Computed values

## O vacancy with added 2 F near the interface of SiO2 on Si0.5Ge0.5(001) strained to Si, at a depth of 0.3 Å in the Si<sub>0.5</sub>Ge<sub>0.5</sub> from interface 1
r²SCAN results
remark: one site in one model; shallow levels aren't counted
charge state stable throughout the band gap of Si<sub>0.5</sub>Ge<sub>0.5</sub>: 0.00 e